Computed values

CuSO4 in P21/m, monoclinic, freestanding sheet, 3 layers thick | r²SCAN+D3(BJ) (remark: not the ground state) | maximum spin magnetic moment on a single atom 0.671 μB